Calculated properties

r2SCAN predicts that neutral La on the Sr site (La_Sr) in Fe4 La1 O12 Sr3 in Im-3m (40 atoms per supercell) (remark: doubtful) has a spin polarisation near the Fermi level of -4.72 %.